- SiMe3(OEt) adsorbed on bare Ru(0001), coverage 0.99 per nm², reacted: split into SiC4H11O (on Ru) and CH3 (on Ru), 1 Si-C bond opened: rev-vdW-DF2 (remark: the same calculation in r2SCAN+rVV10 missed its lab check; other products may be lower) adsorption energy of the reacted state relative to the gas-phase molecule (negative if exothermic) -1.50 eV
- gas-phase dissociation Hf(SiH3)(OMe)3 → Hf(OMe)3 + SiH3: B2GP-PLYP-D3(BJ)//ωB97X-D3(BJ) (remark: not checked against measurements) bond dissociation energy (BDE) at 0 K 2.95 eV
- In2O3 (amorphous), In atom (neighbours O at 2.08, 2.11, 2.14, 2.16 and 2.24 Å; nearest metal In at 3.27 Å; 2.74 Å from the defect) at interstitial H (charge +1; as a hydroxyl; nearest metals In at 2.7 Å, In at 2.7 Å, In at 2.7 Å, In at 2.8 Å and In at 2.9 Å): LAK ΔSCF on r2SCAN geometries (remark: not checked against measurements; a learned potential made the glass; without the cell's charged background, about 0.2 eV higher per unit of positive charge) In 3d core-level shift (CLS) from the mean In binding energy in the pristine film 0.34 eV
- theta-Al2O3 (C2/m), Si migration by the vacancy mechanism, path: the lowest for long-range travel along one line, on Al's site, paired with a vacancy of Al, charge -2: r2SCAN (remark: a rival form or path lies close; not checked against measurements) migration volume ΔVm = ∂Em/∂P 1.4 Å³, slope of migration energy vs. tensile biaxial strain in the (001) plane -166 meV/%, slope of the hopping barrier versus tensile strain for uniaxial loading along [100] 53 meV/%